Computed values

r²SCAN+rVV10 run on SH/H-terminated Ge(100)-(2×1) (one of each per dimer, all SH on the same side of the dimer row), band of the S-H stretch of weakly hydrogen-bonded SH bonded to Ge (mixed with the S-H stretch of SH bonded to Ge; one mode per cell) at the reacting site before the step S-H* + Hf(NMe2)4 → S-Hf(NMe2)3* + HNMe2, supercell cross-section 1.3 nm² finished: harmonic vibrational wavenumber ν̃ = 2622 1/cm, harmonic wavenumber ν̃ of the deuterated analogue (D instead of H) = 1883 1/cm
PBEsol run on α-cristobalite SiO2(101) surface with 4.9 single silanol groups per nm², band of the Si-O stretch of OH bonded to Si (mixed with the bend of OH bonded to Si; motion of the slab's own bonds; the lower in wavenumber of 2 such; 3 modes per cell) at the reacting site after the step O-MoOCl3* + H → O-MoOCl2* + HCl (earlier: MoOCl4 binds at O-H and loses Cl as HCl), supercell cross-section 1.6 nm² (remark: such values missed their lab check in r2SCAN+rVV10; the product may have lower forms) finished: intensity-weighted band center in the harmonic approximation = 885 1/cm
RPBE at r²SCAN's lattice run on wurtzite gallium nitride (P63mc), N_{i}-N_{i}, charge +1, C1 symmetry, local vibrational mode: the 3rd highest of 7, shared by the defect's N and N finished: ω_harm = 1075 1/cm
r²SCAN+rVV10 run on (0001) face of beta-Si3N4 carrying 6.0 NH2 sites and 6.0 NH sites per nm², band of the rock of NH2 bonded to Si (one mode per cell) at the reacting site after the step N-H* + HfCl4 → N-HfCl3* + HCl, supercell cross-section 1.5 nm² (remark: such values missed their lab check in r2SCAN+rVV10; the product may have lower forms; less sure, as it couples to atoms that were held) finished: harmonic vibrational wavenumber ν̃ = 810 1/cm, harmonic wavenumber ν̃ of the deuterated analogue (D instead of H) = 688 1/cm
RPBE at r²SCAN's lattice run on baddeleyite-type hafnium oxide, S_{O}-Lu_{Hf}, charge +3, at a 3-fold site of O, C1 symmetry, local vibrational mode: the 2nd highest of 2, mainly a stretch of O-S (remark: its lab check passed, but had no case like this; may lie within the host's longitudinal optical band) finished: ω_harm = 826 1/cm
HSE06 at r²SCAN's lattice run on alpha-quartz germanium dioxide, H_{i}-N_{O}, charge 0, C1 symmetry, local vibrational mode: the highest of 3, mainly a stretch of N-H finished: ω_harm = 3481 1/cm
PBEsol run on clean Ru(0001), band of the symmetric Ru-C stretch of C bonded to two C and three Ru (mixed with the Ru-C stretch of CH bonded to two C and Ru; one mode per cell) at the reacting site after the step C5H5* → C5H4* + H* (earlier: Cp is adsorbed alone), supercell cross-section 1.0 nm² (remark: such values missed their lab check in r2SCAN+rVV10; the product may have lower forms) finished: harmonic vibrational wavenumber ν̃ = 416 1/cm
PBEsol run on clean Mo(110), band of the C-H stretch of CH3 bonded to Mo and Si (the 2nd highest in wavenumber of 3 such; one mode per cell) at the reacting site before the step F* + SiMe3* → SiMe3F (earlier: SiMe3F dissociates at its bond to F), supercell cross-section 1.1 nm² (remark: such values missed their lab check in r2SCAN+rVV10) finished: harmonic vibrational wavenumber ν̃ = 2516 1/cm
RPBE at r²SCAN's lattice run on beta-silicon carbide, C_{Si}-B_{Si}, 3C polytype, charge +1, Cs symmetry, local vibrational mode: the 2nd highest of 6, mostly of atoms other than the defect's C and B, in a phonon gap (remark: its lab check passed, but had no case like this; the structure may be metastable in r2SCAN) finished: ω_harm = 707 1/cm
r²SCAN+rVV10 run on hydroxyl-covered (0001) face of alpha-Al2O3 with 15.3 bridged OH groups/nm², band of the twist of CH2 bonded to two C (the lower in wavenumber of 2 such; one mode per cell) at the reacting site after the step Ru(chd)(CO)3 → Ru(chd)(CO)2* + CO (chd = 1,3-cyclohexadiene), supercell cross-section 1.4 nm² (remark: such values missed their lab check in r2SCAN+rVV10; the product may have lower forms) finished: harmonic vibrational wavenumber ν̃ = 1206 1/cm, harmonic wavenumber ν̃ of the deuterated analogue (D instead of H) = 926 1/cm
rev-vdW-DF2 run on otherwise hydrogen-covered silicon (111) face, band of the B-H stretch of BH3 bonded to Si (the higher in wavenumber of 2 such; one mode per cell) at the reacting site after the step B2H6(g) → BH3* + BH3(g) (at two neighbouring top atoms (bare Si and bare Si)), supercell cross-section 1.2 nm² (remark: the product may have lower forms) finished: harmonic vibrational wavenumber ν̃ = 2397 1/cm
PBEsol run on OH-terminated amorphous InGaZnO4 (6.9 OH nm⁻²), band of the wag of CH2 bonded to C and Zn (mixed with the rock of CH3 bonded to C; one mode per cell) at the reacting site before the step O-H* + O-ZnEt* → (O)2Zn* + C2H6 (earlier: ZnEt2 binds at O-H and loses Et as C2H6), supercell cross-section 1.2 nm² (remark: such values missed their lab check in r2SCAN+rVV10; one small patch, and a learned potential made the glass) finished: harmonic vibrational wavenumber ν̃ = 1142 1/cm